DFT results

| Crystal | Space group | System | Theory | Remark | Lowest optical phonon at the zone centre (negative if imaginary) [cm⁻¹] |
|---|---|---|---|---|---|
| Zn2GeSnAs4 | I-42m, tetragonal | - | MACE-MPA-0 (machine-learned potential) | - | 64.03 |
| SnAgRhTi | F-43m, cubic | - | PBEsol | - | 101.8 |
| Ca4K2RbCsAs4 | I4mm, tetragonal | - | SevenNet-l3i5 (machine-learned potential) | - | 35.30 |
| TaV2C2 | C2/c, monoclinic | - | PBEsol | - | 146.9 |
| iron digermanide | C2/m, monoclinic | - | PET-OMat-S (machine-learned potential) | - | 112.2 |
| In5NAs3Sb | R3m, rhombohedral | - | PET-OMat-S (machine-learned potential) | - | 26.42 |
| octafluoronaphthalene (C10F8) | - | at 1.5 GPa | r2SCAN+D3(BJ) | - | 43.87 |
| InFe6Ta | P4/mmm, tetragonal | - | PET-OMat-S (machine-learned potential) | - | 93.87 |
| Al8N7As | Fmm2, orthorhombic | - | PBEsol | - | 139.9 |
| C6H28N6S6Pb2 | P-1, triclinic | - | r2SCAN | doubtful: the cell isn't fully relaxed | 31.66 |
| Al2GaB2Sb5 | R3m, rhombohedral | - | PET-MAD-S 1.6 (machine-learned potential) | - | 39.88 |
| ZnCdSi2As4 | I-4 | - | PBEsol | - | 56.53 |
| FeMn5Co6 | C2/m, monoclinic | - | MACE-MPA-0 (machine-learned potential) | - | 93.08 |
| Fe2Au2Sr3O5Se2 | I4/mmm, tetragonal | - | PET-OMat-S (machine-learned potential) | - | -61.86 |
| C28H16S2 | P21/c, monoclinic | at 3 GPa | PET-OMAD-S+D3(BJ) (machine-learned potential) | - | 26.15 |
| IrCo2Si2 | P3m1, trigonal | - | PET-OMat-S (machine-learned potential) | - | 82.59 |
| TiNb4Mo5 | P4/mmm | - | PET-OMat-S (machine-learned potential) | - | 33.92 |
| HgPb3Se4 | P1, triclinic | - | PET-OMAD-S (machine-learned potential) | - | 11.85 |
| CaGeSe2 | Fd-3m | - | vdW-DF3-opt2 | - | 17.66 |
| VTa2SiC4 | P3m1, trigonal | - | PBEsol | - | 65.90 |
| Fe6Si | R-3m, rhombohedral | - | MACE-MPA-0 (machine-learned potential) | - | 159.9 |
| Ru2V2Ti2ZrHf | P-4m2, tetragonal | - | SevenNet-l3i5 (machine-learned potential) | not the ground state | 63.41 |
| SnV12As3 | Fm-3, cubic | - | PET-MAD-S 1.6 (machine-learned potential) | - | 128.3 |
| PtAg9 | Pmmm, orthorhombic | - | PBEsol | - | 29.07 |
| C10H4Br2N4S4 | P21/c, monoclinic | at 1 GPa | rVV10 | - | 34.37 |
| ZnBe4S5 | I-4m2, tetragonal | - | PET-OMat-S+D3(BJ) (machine-learned potential) | - | 93.07 |
| SnCo7 | Fm-3m, cubic | - | PET-OMat-S (machine-learned potential) | - | 64.98 |
| Al5GaAs6 | Pmm2, orthorhombic | +1.2% biaxial strain in the (001) plane | PBEsol | - | 62.87 |
| In5P2As2Sb | R3m, rhombohedral | - | PET-OMAD-S (machine-learned potential) | - | 29.22 |
| Ba2SrTi3O9 | Amm2 | - | rigid-ion Morse (force field) | doubtful | 91.36 |
| Al3Ga5N5As3 | Pm, monoclinic | - | PET-OMat-S (machine-learned potential) | - | 60.62 |
| C10H20MgO12 | P-1, triclinic | - | r2SCAN+D3(BJ) | - | 55.64 |